Calculated properties

DFT (LDA) run on Sr2CaRuO6 (space group I4/m), under biaxial strain of -2.4% in the (001) plane, other dimensions fixed finished: net magnetic moment μ = 0.2 μB per atom
HLE17 run on CrPt12Zn3 (space group P4/mmm), biaxially strained by -1.5% in the (001) plane finished: net magnetic moment μ = 0.2 μB per atom
WC run on Ni2CuGa (space group P4/mmm), on the lattice of Ni2CuSn finished: net magnetic moment μ = 0.0 μB per atom
PBEsol+SOC run on MnFe4Pt3Ni4 (space group Pmmm) finished: net magnetic moment μ = 1.5 μB per atom
DFT-PBEsol run on NpSn3 (space group P4/mmm), biaxially strained by +1.5% in the (100) plane finished: net magnetic moment μ = 0.0 μB per atom
rMS-RPBEl run on V3SnO8 (space group P2) finished: net magnetic moment μ = 0.2 μB per atom
MS0 run on CoPt7 (space group Fm-3m), biaxially strained by +2% in the (001) plane (remark: doubtful) finished: net magnetic moment μ = 0.5 μB per atom
BEEF-vdW run on CuPt4Ni3 (space group I4/mmm) finished: net magnetic moment μ = 0.4 μB per atom